Task: estimate the ωB97M-V//ωB97X-D3(BJ) result for loss of PF<sub>3</sub>⁺ from gaseous Cr(CO)<sub>5</sub>(PF<sub>3</sub>)⁺ to leave neutral Cr(CO)<sub>5</sub> (remark: not checked against measurements; far from the other functionals; the double hybrid and the other functionals disagree).
Answer: dissociation energy at 0 K 5.20 eV

Task: estimate the ωB97M-V//ωB97X-D3(BJ) result for the gas-phase dissociation Sc(tBu)Cl2⁺ (rearranged) → Sc(tBu)Cl⁺ + Cl (remark: not checked against measurements).
Answer: dissociation energy at 0 K 3.46 eV

Task: estimate the ωB97M-V//ωB97X-D3(BJ) result for the gas-phase dissociation TiCl(NMe2)⁺ → TiCl + NMe2⁺ (rearranged) (remark: not checked against measurements).
Answer: dissociation energy at 0 K 2.56 eV

Q: What does ωB97M-V//ωB97X-D3(BJ) give for the gas-phase dissociation WOCl4(py)⁻ → WOCl4⁻ + pyridine (py: pyridine) (remark: not checked against measurements; far from the other functionals)?
A: The dissociation energy at 0 K is 0.62 eV.

Q: What does ωB97M-V//ωB97X-D3(BJ) give for the dissociation of gaseous Mn(SiH<sub>3</sub>)(CO)<sub>5</sub>⁻ into Mn(SiH<sub>3</sub>)(CO)<sub>4</sub>⁻ and CO (remark: not checked against measurements)?
A: The dissociation energy at 0 K is 0.00 eV.

Task: estimate the ωB97M-V//ωB97X-D3(BJ) result for the gas-phase dissociation YCl2(NiPr2)⁻ (rearranged) → YCl2⁻ + NiPr2 (remark: not checked against measurements).
Answer: dissociation energy at 0 K 3.17 eV

Q: What does ωB97M-V//ωB97X-D3(BJ) give for the gas-phase dissociation Zr(OMe)3(SMe)⁺ → Zr(OMe)3 + SMe⁺ (rearranged) (remark: not checked against measurements)?
A: The dissociation energy at 0 K is 3.58 eV.